Computed values

When Ag3Ga8Sr3 (No. 71) is calculated with r2SCAN meta-GGA, the resistivity × MFP, worst axis is 25.3 ×10⁻¹⁶ Ω m².